Q: What does PBEsol give for the band of the antisymmetric Si-O stretch of O bonded to two Si (mixed with the rock of CH3 bonded to N; one mode per cell) at the reacting site after the step O-SiMe3* + SiH(NMe2)3 → O-SiH(NMe2)2* + SiMe3(NMe2) (earlier: SiMe3(NMe2) binds at O-H and loses NMe2 as HNMe2) on α-cristobalite SiO₂(101) with a single-silanol density of 4.9 nm⁻² (A_cell = 1.6 nm²) (remark: the product may have lower forms)?
A: The mean length of the bonds involved in the stretch is 1.630 angstrom.

Task: estimate the PBEsol result for the band of the antisymmetric N-H stretch of weakly hydrogen-bonded NH2 bonded to Hf and Si (the lower in wavenumber of 2 such; one mode per cell) at the reacting site after the step N-HfCl2(NH2)* + NH3 → N-HfCl(NH2)2* + HCl (earlier: HfCl4 binds at N-H and loses Cl as HCl, then NH3 replaces the grafted group's Cl with NH2, releasing HCl) on β-Si₃N₄(0001) functionalized with NH₂ at 6.0/nm² and NH at 6.0/nm² (A_cell = 1.5 nm²) (remark: the product may have lower forms).
Answer: mean length of the bonds involved in the stretch 1.027 angstrom

Task: estimate the PBEsol result for the band of the C-C stretch of CH bonded to two C and Ru (mixed with the bend of CH bonded to two C and Ru; the highest in wavenumber of 4 such; 4 modes per cell) at the reacting site after the step RuCp2 → C10H9Ru* + H* (RuCp2 dissociates at a C-H bond of a ring) on clean (0001) surface of ruthenium (A_cell = 1.0 nm²) (remark: the product may have lower forms).
Answer: mean length of the bonds involved in the stretch 1.432 angstrom

Task: estimate the PBEsol result for the band of the antisymmetric Si-H stretch of SiH3 bonded to Si (mixed with the antisymmetric Si-H stretch of SiH3 bonded to C; one mode per cell) at the reacting site after the step Si2H6(g) → SiH3* + SiH3* (at the two atoms of one dimer (bare Si and bare C)) on Si(001)-(2×1) slab with the remaining surface sites passivated by hydrogen (A_cell = 2.4 nm²) (remark: the product may have lower forms).
Answer: mean length of the bonds involved in the stretch 1.499 angstrom